Simulation summary

HSE06 on r2SCAN geometries gives a Ga atom (bonded to 5 O; 3.81 Å from the defect) at interstitial H (charge +1; as a hydroxyl; nearest metals In at 2.6 Å, In at 2.7 Å, In at 2.7 Å, Zn at 2.8 Å and Ga at 3.2 Å) in amorphous In-Ga-Zn oxide (In:Ga:Zn = 2:1:1) (remark: such values missed their lab check; a learned potential made the glass) a nuclear quadrupole coupling constant C_Q of ⁷¹Ga of 7.1 MHz.
LAK on r2SCAN geometries gives a Zn atom (bonded to 4 O at 1.92 to 2.08 Å) in amorphous In-Ga-Zn-O (In:Ga:Zn = 1:3:2) (defect-free, quenched sample 3) (remark: such values missed their lab check; a learned potential made the glass) a nuclear quadrupole coupling constant C_Q of ⁶⁷Zn of 17.6 MHz.
HSE06 on r2SCAN geometries predicts that an In atom (neighbours O at 2.08, 2.13, 2.13, 2.17 and 2.26 Å; nearest metal Ga at 3.02 Å; 2.52 Å from the defect) at an O vacancy (charge +1; the missing O was bonded to 3 In and 1 Ga; nearest metals In at 2.1 Å, In at 2.2 Å, In at 2.5 Å, Ga at 3.2 Å and Ga at 3.2 Å) in amorphous In-Ga-O with In:Ga = 1:1 (remark: not checked against measurements; a learned potential made the glass; this method's Ga and In couplings were 30 to 70% too small in two measured radicals; the isotropic part lacks core polarization; this form is never the stable one in HSE06) has an isotropic hyperfine constant A_iso of ¹¹⁵In of 327 MHz, a ¹¹⁵In HFCC (smallest-magnitude principal component) of 315 MHz, a ¹¹⁵In hyperfine interaction along the principal axis of second-strongest coupling of 316 MHz and a largest-magnitude principal value of the ¹¹⁵In hyperfine tensor of 350 MHz.
r2SCAN+rVV10 predicts that wurtzite AlN alloyed with In at 8.33% of cation sites, with In filling contiguous (0001) planes in turn (stress-free, Al44In4N48 cell, single domain) (remark: not checked against measurements) has an elastic modulus C11 of 383 GPa, an elastic modulus C12 of 136 GPa, an elastic modulus C13 of 107 GPa, an elastic modulus C33 of 375 GPa and an elastic modulus C44 of 111 GPa.
HSE06 (relaxed in HSE06) gives an O vacancy binding two H atoms in amorphous In-Ga-Zn-O (In:Ga:Zn = 2:1:2) (mean over sites, Fermi level at the conduction band minimum, against ½O2 and ½H2) (remark: a learned potential made the glass; not checked against measurements) a formation energy in charge state 0 of 3.86 eV.
r²SCAN predicts that V_O with added H near the a-Al2O3/a-InGaZnO4 interface (6.6 Å into the amorphous InGaZnO4 from interface 2) (remark: one site in one model; shallow levels aren't counted; the passivant doesn't stay bonded at the defect; includes a wider rearrangement of the stack) has an only stable charge state within the gap of amorphous InGaZnO4 of 3 e.
rev-vdW-DF2 predicts that an ordered monolayer of the thiol C12H26S (R-SH → RS* + H*, R = dodecyl, H* on a surface anion) on bare rutile TiO2(110) (5.23 molecules per nm², 2 per cell) (remark: sensitive to the slab's thickness; not every molecule is bonded to the surface; protons moved, so the layer isn't quite the equation's product) has a count of tail torsion angles in the gauche state of 0 per cell, an avg. no. of bonds to substrate of 0.5 per molecule and a S_ads–Ti_surf bond distance of 2.39 angstrom.
transition-state theory on r2SCAN+rVV10 (no better than guessing on published processes) gives the initial uptake of (cyclopentadienyl)tris(dimethylamido)hafnium after the inhibitor HCOOH (100 Pa; a layer with a one-molecule gap in each cell wherever it stays) on bare tungsten(110) versus amorphous SiO2, OH coverage 4.1 nm⁻² (precursor at 10 Pa) (remark: this method missed its lab check on sticking probabilities; first steps on ideal surfaces, not a film's selectivity; one patch of a glass that a learned potential made; the slab has a lower form; this approach missed its lab check on selectivity; uptake on SiO2 is rough; uptake on W(110) is rough) an orders of magnitude by which uptake on W(110) is faster than on SiO2 at 150 °C of -9.8 and an orders of magnitude by which uptake on W(110) is faster than on SiO2 at 250 °C of -10.0.
r2SCAN+rVV10 on r2SCAN geometries gives an Co atom inserted into amorphous Al2O3 (charge +2, mean over cells) (remark: not checked against measurements; a learned potential made the glass) a ΔE‡ for 10 Å migration from the lowest-energy site of 2.74 eV.
r2SCAN+rVV10//rev-vdW-DF2 predicts that SiH2OH on Mo(321) (remark: the same calculation in rev-vdW-DF2 missed its lab check) has a formation energy E_f with respect to gaseous H2O, SiH4 and H2 of -3.64 eV.
RPBE-D3//r2SCAN+rVV10 predicts that TaCl5 adsorbed on bare Si(100), with buckled dimers (p(2×2)) (coverage 0.85 per nm², intact) (remark: the same calculation in r2SCAN+rVV10 missed its lab check; partly dissociated, with a bond stretched by over 18%; at best metastable, as a reacted form is lower in r2SCAN+rVV10) has an adsorption energy (negative if bound) of -1.85 eV.
r2SCAN+rVV10 predicts that a tetragonal P4mm KNbO3(001) ferroelectric capacitor with Pt(001) electrodes under short-circuit boundary conditions (17 cation planes thick, ending in NbO2, fcc Pt strained to fit the film, abrupt single-domain model, at the interface that the polarization points away from) (remark: not checked against measurements) has a density of atomic contacts across the interface between film-side O and electrode-side Pt of 12.7 per nm², a smallest interatomic separation between film-side O and electrode-side Pt of 2.19 angstrom, an average O(film)–Pt(electrode) contact distance of 2.19 angstrom, a density of atomic contacts across the interface between film-side Nb and electrode-side Pt of 25.4 per nm², a smallest interatomic separation between film-side Nb and electrode-side Pt of 2.96 angstrom and an average Nb(film)–Pt(electrode) contact distance of 2.96 angstrom.